With r²SCAN shifted to the HSE06 gap, we obtain for KO$_4$H$_4$F [Pbca] a static refractive index n(0) of 1.46, a high-frequency dielectric constant of 2.12, a 589 nm refractive index of 1.46, an optical birefringence (λ → ∞) of 0.075, a birefringence at 589 nm of 0.077 and a ν$_d$ of 92.
Calculations on AgC$_3$O$_2$N$_4$H$_3$ [P$\bar{1}$] with r²SCAN+rVV10 shifted to the HSE06 gap yield a static refractive index n(0) of 1.77, a high-frequency dielectric constant of 3.14, a 589 nm refractive index of 1.80, an optical birefringence (λ → ∞) of 0.249, a birefringence at 589 nm of 0.263 and a ν$_d$ of 39.
With r²SCAN+rVV10 shifted to the HSE06 gap, we obtain for SrH$_2$Br$_4$ [I$\bar{4}$2d] a static refractive index n(0) of 1.84, a high-frequency dielectric constant of 3.40, a 589 nm refractive index of 1.88, an optical birefringence (λ → ∞) of 0.185, a birefringence at 589 nm of 0.201 and a ν$_d$ of 33.
With r²SCAN shifted to the HSE06 gap, we obtain for NaCaAlSi$_2$O$_7$ [Cmm2] a static refractive index n(0) of 1.60, a high-frequency dielectric constant of 2.55, a 589 nm refractive index of 1.61, an optical birefringence (λ → ∞) of 0.020, a birefringence at 589 nm of 0.020 and a ν$_d$ of 71. Measurements on NaCaAlSi2O7 (sodium melilite, P-421m) find a refractive index of 1.58 (at 589 nm, in the basal plane).
With r²SCAN+U shifted to the HSE06 gap, we obtain for FeAsO4 [I-4] a static refractive index n(0) of 1.66, a high-frequency dielectric constant of 2.74, a 589 nm refractive index of 1.69, an optical birefringence (λ → ∞) of 0.020, a birefringence at 589 nm of 0.021 and a ν$_d$ of 26.
Calculations on Cs$_2$BaPbSb$_2$ [Pmc2$_1$] with r²SCAN+rVV10 shifted to the HSE06 gap yield a static refractive index n(0) of 3.16, a high-frequency dielectric constant of 9.96, a 589 nm refractive index of 3.85, an optical birefringence (λ → ∞) of 0.352, a birefringence at 589 nm of 0.296 and an absorption threshold for vertical transitions at α = 1 μm⁻¹ of 0.88 eV.
Calculations on Na$_2$Ga$_2$Te$_3$Se [C2] with r²SCAN+rVV10 shifted to the HSE06 gap yield a static refractive index n(0) of 2.49, a high-frequency dielectric constant of 6.20, a 589 nm refractive index of 2.74, an optical birefringence (λ → ∞) of 0.119, a birefringence at 589 nm of 0.113 and an absorption threshold for vertical transitions at α = 1 μm⁻¹ of 2.59 eV.
With r²SCAN+rVV10 shifted to the HSE06 gap, we obtain for CsLiPbCl$_4$ [P2$_1$/m] a static refractive index n(0) of 1.84, a high-frequency dielectric constant of 3.40, a 589 nm refractive index of 1.89, an optical birefringence (λ → ∞) of 0.070, a birefringence at 589 nm of 0.075 and a ν$_d$ of 27.
Calculations on C13H14F2N6O2 [P-1] with r²SCAN+rVV10 shifted to the HSE06 gap yield a static refractive index n(0) of 1.68, a high-frequency dielectric constant of 2.82, a 589 nm refractive index of 1.71, an optical birefringence (λ → ∞) of 0.240, a birefringence at 589 nm of 0.259 and a ν$_d$ of 34.
Calculations on CsHgGeSe$_3$ [C2/m] with r²SCAN+rVV10 shifted to the HSE06 gap yield a static refractive index n(0) of 2.40, a high-frequency dielectric constant of 5.74, a 589 nm refractive index of 2.60, an optical birefringence (λ → ∞) of 0.303, a birefringence at 589 nm of 0.359 and an absorption threshold for vertical transitions at α = 1 μm⁻¹ of 2.49 eV.
Calculations on La$_2$WO$_4$(TeO$_3$)$_2$ [C2/c] with r²SCAN shifted to the HSE06 gap yield a static refractive index n(0) of 2.08, a high-frequency dielectric constant of 4.33, a 589 nm refractive index of 2.13, an optical birefringence (λ → ∞) of 0.076, a birefringence at 589 nm of 0.083 and a ν$_d$ of 29.
Calculations on C$_8$H$_8$OS$_2$ [P$\bar{1}$] with r²SCAN+rVV10 shifted to the HSE06 gap yield a static refractive index n(0) of 2.04, a high-frequency dielectric constant of 4.16, a 589 nm refractive index of 2.25, an optical birefringence (λ → ∞) of 0.840, a birefringence at 589 nm of 1.259 and an absorption threshold for vertical transitions at α = 1 μm⁻¹ of 2.86 eV.